Simulation summary

| Compound | System | Theory | Remark | ΔE$_B$^final(Al 2p), screening term only, vs. the same atom without the defect [eV] |
|---|---|---|---|---|
| Al$_{0.25}$Ga$_{0.75}$N/GaN(0001) with the Al$_{0.25}$Ga$_{0.75}$N coherently strained to the substrate | Al atom (bonded to 3 N at 1.88 to 1.90 Å; 1.9 Å from the defect's centre; 3.6 Å into the Al0.25Ga0.75N from the interface at the N face (000-1) of GaN) at an N vacancy (charge 0; spin moment 1 μB; 4.1 Å into the Al0.25Ga0.75N from the interface at the N face (000-1) of GaN) in a stack | PBEsol ΔSCF on HSE06 geometries | atoms' shifts narrowly missed their lab check; one small model of the interface; the alloy is an ordered stand-in; includes a move of the unpaired electrons, which photoemission may not show; the frozen core made Al's shifts 12% off in test molecules | -0.60 |